Simulation summary

monoclinic hafnium(IV) oxide (#14), H_i-Sr_Hf pair, net spin 1 μB at charge +2 and 0 μB at charge +1, in a metastable form at charge +1 by HISS (remark: such values missed their lab check) -> effective vibrational quantum ħΩ at charge +2 along the generalized coordinate Q between charge states +2 and +1 27 meV, energy released on relaxing charge state +1 from the equilibrium geometry of charge state +2 to its own 1.50 eV, Huang–Rhys factor in charge state +1, starting from the geometry of charge state +2 45, effective vibrational quantum ħΩ at charge +1 along the generalized coordinate Q between charge states +2 and +1 29 meV, photoluminescence linewidth at 0 K for recombination of a conduction-band electron with the defect in charge state +2 0.56 eV
4H-carborundum, O_i, net spin 1 μB at charge -1 and 0 μB at charge -2, in a metastable form at charge -1 by r2SCAN (remark: one charge is never the lowest (negative U); such values missed their lab check) -> effective vibrational quantum ħΩ at charge -1 along the generalized coordinate Q between charge states -1 and -2 45 meV, energy released on relaxing charge state -2 from the equilibrium geometry of charge state -1 to its own 0.68 eV, Huang–Rhys factor in charge state -2, starting from the geometry of charge state -1 11, effective vibrational quantum ħΩ at charge -2 along the generalized coordinate Q between charge states -1 and -2 61 meV, photoluminescence linewidth at 0 K for recombination of a conduction-band electron with the defect in charge state -1 0.56 eV
aluminium nitride (AlN), N_Al, net spin 1 μB at charge +3 and 0 μB at charge +2, in a metastable form at charge +2 by r2SCAN (remark: one charge would lose its carrier to a band; one vibration describes it poorly; such values missed their lab check) -> effective vibrational quantum ħΩ at charge +3 along the generalized coordinate Q between charge states +3 and +2 50 meV, Huang–Rhys factor in charge state +2, starting from the geometry of charge state +3 18, effective vibrational quantum ħΩ at charge +2 along the generalized coordinate Q between charge states +3 and +2 56 meV, photoluminescence linewidth at 0 K for recombination of a conduction-band electron with the defect in charge state +3 0.42 eV
gallium mononitride (GaN), Ca_Ga, net spin 1 μB at charge 0 and 0 μB at charge -1 by DD-r2SCAN (remark: such values missed their lab check) -> effective vibrational quantum ħΩ at charge 0 along the generalized coordinate Q between charge states 0 and -1 32 meV, energy released on relaxing charge state -1 from the equilibrium geometry of charge state 0 to its own 0.67 eV, Huang–Rhys factor in charge state -1, starting from the geometry of charge state 0 17, effective vibrational quantum ħΩ at charge -1 along the generalized coordinate Q between charge states 0 and -1 35 meV, photoluminescence linewidth at 0 K for recombination of a conduction-band electron with the defect in charge state 0 0.42 eV
monoclinic indium gallium zinc oxide (InGaZnO4) (#10), F_i, with its cations ordered, net spin 3 μB at charge +2 and 2 μB at charge +1, in a metastable form at charge +1 by DD-r2SCAN (remark: the same atoms are lower as another defect; such values missed their lab check) -> effective vibrational quantum ħΩ at charge +2 along the generalized coordinate Q between charge states +2 and +1 24 meV, energy released on relaxing charge state +1 from the equilibrium geometry of charge state +2 to its own 1.51 eV, Huang–Rhys factor in charge state +1, starting from the geometry of charge state +2 45, effective vibrational quantum ħΩ at charge +1 along the generalized coordinate Q between charge states +2 and +1 30 meV, photoluminescence linewidth at 0 K for recombination of a conduction-band electron with the defect in charge state +2 0.53 eV
diamond cubic Si (Fd-3m), Zn on Si's site next to interstitial H, net spin 1 μB at charge 0 and 0 μB at charge -1 by DD-r2SCAN (remark: such values missed their lab check) -> effective vibrational quantum ħΩ at charge 0 along the generalized coordinate Q between charge states 0 and -1 24 meV, energy released on relaxing charge state -1 from the equilibrium geometry of charge state 0 to its own 0.13 eV, Huang–Rhys factor in charge state -1, starting from the geometry of charge state 0 4.6, effective vibrational quantum ħΩ at charge -1 along the generalized coordinate Q between charge states 0 and -1 28 meV, photoluminescence linewidth at 0 K for recombination of a conduction-band electron with the defect in charge state 0 0.15 eV
indium monophosphide (InP), V_In, net spin 2 μB at charge -1 and 1 μB at charge -2 by DD-r2SCAN (remark: the same atoms are lower as another defect; the spin is unsure; such values missed their lab check) -> effective vibrational quantum ħΩ at charge -1 along the generalized coordinate Q between charge states -1 and -2 11 meV, energy released on relaxing charge state -2 from the equilibrium geometry of charge state -1 to its own 0.37 eV, Huang–Rhys factor in charge state -2, starting from the geometry of charge state -1 28, effective vibrational quantum ħΩ at charge -2 along the generalized coordinate Q between charge states -1 and -2 13 meV
β-Ga2O3 (C2/m), Li on Ga's site, on the Ga site with 4 O neighbours at a mean 1.84 Å, net spin 3 μB at charge +1 and 2 μB at charge 0, in a metastable form at charge 0 by r2SCAN (remark: the spin is unsure; such values missed their lab check) -> effective vibrational quantum ħΩ at charge +1 along the generalized coordinate Q between charge states +1 and 0 33 meV, energy released on relaxing charge state 0 from the equilibrium geometry of charge state +1 to its own 0.70 eV, Huang–Rhys factor in charge state 0, starting from the geometry of charge state +1 16, effective vibrational quantum ħΩ at charge 0 along the generalized coordinate Q between charge states +1 and 0 33 meV, photoluminescence linewidth at 0 K for recombination of a conduction-band electron with the defect in charge state +1 0.43 eV